Simulation summary

crystal & case & functional & remark & result \\
\hline
TiO2 (rutile) & (101) film clamped to the lattice of WO2, space group P1 & r²SCAN+rVV10 & not checked against measurements & mean bond distance around Ti 1.945 Å; shortest nearest-neighbour bond length at Ti sites 1.844 Å; ECoN(Ti) 5.2; maximum deviation of titanium from its ideal crystallographic position 0.20 Å; maximum deviation of oxygen from its ideal crystallographic position 0.09 Å \\
periodic stack of TiO2 and SiO2 (101) layers sharing one rutile lattice & 2 and 1 cation planes in turn, stress-free, space group P21/c & r²SCAN+rVV10 & not checked against measurements & mean bond distance around Ti 1.937 Å; shortest nearest-neighbour bond length at Ti sites 1.843 Å; ECoN(Ti) 5.8; maximum deviation of titanium from its ideal crystallographic position 0.18 Å; mean bond distance around Si 1.800 Å; shortest nearest-neighbour bond length at Si sites 1.736 Å \\
anatase TiO2:Y (2 Y replacing Ti, 1 O vacancy, 8-formula-unit cell) & lowest arrangement found, stress-free, space group P1 & r²SCAN+rVV10 & not checked against measurements; the anatase cell is probably only metastable; the anatase cell is partly reconstructed & mean bond distance around Ti 1.900 Å; ECoN(Ti) 4.9; mean bond distance around Y 2.266 Å; ECoN(Y) 6.4 \\
periodic stack of TiO2 and HfO2 (110) layers sharing one rutile lattice & 2 and 1 cation planes in turn, stress-free, space group P-1 & r²SCAN+rVV10 & not checked against measurements; the rutile cell can't hold a distortion that may lower it & mean bond distance around Ti 1.951 Å; shortest nearest-neighbour bond length at Ti sites 1.826 Å; ECoN(Ti) 5.3; maximum deviation of titanium from its ideal crystallographic position 0.23 Å; mean bond distance around Hf 2.047 Å; shortest nearest-neighbour bond length at Hf sites 2.024 Å \\
anatase TiO2:In (2 In replacing Ti, 1 O vacancy, 24-formula-unit cell) & lowest arrangement found, stress-free, space group Pmm2 & r²SCAN+rVV10 & not checked against measurements & mean bond distance around Ti 1.938 Å; shortest nearest-neighbour bond length at Ti sites 1.745 Å; ECoN(Ti) 5.8; maximum deviation of titanium from its ideal crystallographic position 0.25 Å; mean bond distance around In 2.122 Å; shortest nearest-neighbour bond length at In sites 2.045 Å \\
anatase TiO2:Be (1 Be replacing Ti, 1 O vacancy, 16-formula-unit cell) & lowest arrangement found, stress-free, space group P1 & r²SCAN+rVV10 & not checked against measurements & mean bond distance around Ti 1.932 Å; shortest nearest-neighbour bond length at Ti sites 1.778 Å; ECoN(Ti) 5.7; maximum deviation of titanium from its ideal crystallographic position 0.29 Å; mean bond distance around Be 1.563 Å; shortest nearest-neighbour bond length at Be sites 1.548 Å \\
Sb/N co-substituted anatase TiO2 with 1 Sb on the Ti sublattice and 1 N on the O sublattice per 8 f.u. & lowest arrangement found, stress-free, space group Cm & r²SCAN+rVV10 & not checked against measurements & mean bond distance around Ti 1.952 Å; shortest nearest-neighbour bond length at Ti sites 1.863 Å; ECoN(Ti) 5.9; maximum deviation of titanium from its ideal crystallographic position 0.10 Å; mean bond distance around Sb 1.987 Å; shortest nearest-neighbour bond length at Sb sites 1.952 Å \\
(Y, F)-codoped TiO2 in the α-PbO2 structure (2 Y_Ti + 2 F_O in 8 f.u.) & lowest arrangement found, stress-free, space group Cc & r²SCAN+rVV10 & not checked against measurements; the α-PbO2-type cell is partly reconstructed; the α-PbO2-type cell's phonons weren't tested & mean bond distance around Ti 1.935 Å; ECoN(Ti) 5.5; mean bond distance around Y 2.321 Å; ECoN(Y) 7.6 \\
rutile TiO2 with 4 Ga for Ti and 2 O vacancies in 8 formula units & lowest arrangement found, stress-free, space group P1 & r²SCAN+rVV10 & not checked against measurements; the rutile cell is probably only metastable & mean bond distance around Ti 1.930 Å; shortest nearest-neighbour bond length at Ti sites 1.752 Å; ECoN(Ti) 5.4; maximum deviation of titanium from its ideal crystallographic position 0.30 Å; mean bond distance around Ga 1.908 Å; shortest nearest-neighbour bond length at Ga sites 1.833 Å \\
anatase-phase TiO2 & (112) film at -0.5% biaxial strain, space group C2/c & r²SCAN+rVV10 & not checked against measurements & mean bond distance around Ti 1.943 Å; shortest nearest-neighbour bond length at Ti sites 1.926 Å; ECoN(Ti) 6; maximum deviation of titanium from its ideal crystallographic position 0.01 Å; maximum deviation of oxygen from its ideal crystallographic position 0.01 Å \\
Sn-substituted anatase TiO2 (1 Sn on Ti sites per 8 formula units) & (101) film at +2% biaxial strain, space group Cm & r²SCAN+rVV10 & not checked against measurements & mean bond distance around Ti 1.959 Å; shortest nearest-neighbour bond length at Ti sites 1.890 Å; ECoN(Ti) 5.9; maximum deviation of titanium from its ideal crystallographic position 0.10 Å; mean bond distance around Sn 2.045 Å; shortest nearest-neighbour bond length at Sn sites 2.009 Å \\
perovskite-type SrTiO3 co-doped on the Sr sublattice with 1 La and 1 Li per 8 formula units & lowest arrangement found, stress-free, space group Amm2 & r²SCAN+rVV10 & not checked against measurements & mean bond distance around Ti 1.941 Å; shortest nearest-neighbour bond length at Ti sites 1.846 Å; ECoN(Ti) 5.7; maximum deviation of titanium from its ideal crystallographic position 0.15 Å; maximum deviation of oxygen from its ideal crystallographic position 0.34 Å \\
180° domain wall on the (100) plane in tetragonal PbTiO3 & held at its room-temperature lattice & r²SCAN+rVV10 & - & mean bond distance around Ti atoms in the domain interior 2.010 Å; mean bond distance around Pb atoms in the domain interior 2.653 Å; mean bond length of Ti at the wall 2.004 Å; mean bond length of Pb at the wall 2.819 Å; avg. Pb bond length, DW migration TS 2.827 Å; avg. Ti bond length, DW migration TS 1.994 Å \\
anatase cell of 16 TiO2 units with scandium replacing 1 of the titanium atoms and 1 H in the interstices & lowest arrangement found, stress-free, space group Pm & r²SCAN+rVV10 & not checked against measurements & mean bond distance around Ti 1.944 Å; ECoN(Ti) 5.9; mean bond distance around Sc 2.063 Å; ECoN(Sc) 5.9; mean bond distance around H 0.975 Å; ECoN(H) 1 \\
rutile TiO2 with 1 Ti replaced by In and 1 by V in a supercell of 8 formula units & lowest arrangement found, stress-free, space group P1 & r²SCAN+rVV10 & not checked against measurements & mean bond distance around Ti 1.940 Å; shortest nearest-neighbour bond length at Ti sites 1.811 Å; ECoN(Ti) 5.5; maximum deviation of titanium from its ideal crystallographic position 0.19 Å; mean bond distance around V 1.782 Å; shortest nearest-neighbour bond length at V sites 1.721 Å \\
TiO2 (rutile) & (110) film strained 50% of the way to the lattice of RhO2, space group Ima2 & r²SCAN+rVV10 & not checked against measurements & mean bond distance around Ti 1.959 Å; shortest nearest-neighbour bond length at Ti sites 1.900 Å; ECoN(Ti) 6; maximum deviation of titanium from its ideal crystallographic position 0.07 Å; maximum deviation of oxygen from its ideal crystallographic position 0.01 Å \\
periodic stack of TiO2 and SnO2 (110) layers sharing one rutile lattice & 2 and 2 cation planes in turn, stress-free, space group P-1 & r²SCAN+rVV10 & not checked against measurements & mean bond distance around Ti 1.952 Å; shortest nearest-neighbour bond length at Ti sites 1.825 Å; ECoN(Ti) 5.3; maximum deviation of titanium from its ideal crystallographic position 0.22 Å; mean bond distance around Sn 2.038 Å; shortest nearest-neighbour bond length at Sn sites 2.021 Å \\
brookite (TiO2)_8 containing 3 substitutional Ge at Ti positions & one quasi-random cell, stress-free, space group P1 & r²SCAN+rVV10 & not checked against measurements; the brookite cell's phonons weren't tested & mean bond distance around Ti 1.941 Å; ECoN(Ti) 5.8; mean bond distance around Ge 1.895 Å; ECoN(Ge) 6 \\
α-PbO2-like TiO2 with 2 Ti → Gd and 1 O vacancy per 16-formula-unit cell & lowest arrangement found, stress-free, space group P1 & r²SCAN+rVV10 & not checked against measurements; the α-PbO2-type cell is partly reconstructed; the α-PbO2-type cell's phonons weren't tested & mean bond distance around Ti 1.923 Å; ECoN(Ti) 5.2; mean bond distance around Gd 2.344 Å; ECoN(Gd) 6.8 \\
anatase cell of 16 TiO2 units with beryllium replacing 1 of the titanium atoms and 2 H in the interstices & lowest arrangement found, stress-free, space group P1 & r²SCAN+rVV10 & not checked against measurements & mean bond distance around Ti 1.944 Å; shortest nearest-neighbour bond length at Ti sites 1.795 Å; ECoN(Ti) 5.9; maximum deviation of titanium from its ideal crystallographic position 0.14 Å; mean bond distance around Be 1.545 Å; shortest nearest-neighbour bond length at Be sites 1.515 Å \\
anatase TiO2 with 1 Te for Ti in 8 formula units & stress-free, space group Cm & r²SCAN+rVV10 & not checked against measurements & mean bond distance around Ti 1.944 Å; shortest nearest-neighbour bond length at Ti sites 1.815 Å; ECoN(Ti) 5.7; maximum deviation of titanium from its ideal crystallographic position 0.21 Å; mean bond distance around Te 2.044 Å; shortest nearest-neighbour bond length at Te sites 1.926 Å \\
rutile TiO2 with 1 Ti replaced by Ge in a supercell of 8 formula units & (110) film at +2% biaxial strain, space group C2/m & r²SCAN+rVV10 & not checked against measurements; for one orientation of the dopants & mean bond distance around Ti 1.958 Å; shortest nearest-neighbour bond length at Ti sites 1.840 Å; ECoN(Ti) 5.7; maximum deviation of titanium from its ideal crystallographic position 0.18 Å; mean bond distance around Ge 1.920 Å; shortest nearest-neighbour bond length at Ge sites 1.896 Å \\
anatase TiO2 with 1 Pb for Ti and 1 O vacancy in 16 formula units & lowest arrangement found, stress-free, space group Pm & r²SCAN+rVV10 & not checked against measurements & mean bond distance around Ti 1.936 Å; ECoN(Ti) 5.7; mean bond distance around Pb 2.298 Å; ECoN(Pb) 4.1 \\
(Sc, F) co-doped rutile TiO2 with 1 Sc replacing Ti and 1 F replacing O in 16 formula units & lowest arrangement found, stress-free, space group Cm & r²SCAN+rVV10 & not checked against measurements & mean bond distance around Ti 1.952 Å; shortest nearest-neighbour bond length at Ti sites 1.800 Å; ECoN(Ti) 5.9; maximum deviation of titanium from its ideal crystallographic position 0.20 Å; mean bond distance around Sc 2.054 Å; shortest nearest-neighbour bond length at Sc sites 2.028 Å \\